Calculations on Ni adatom on suspended single-layer 1H-MoS₂ with a single Re_Mo substitution (at the transition state for passing through) with r2SCAN+rVV10 yield a shortest Ni-S distance of 2.35 angstrom and a deformation energy of the sheet of 2.70 eV.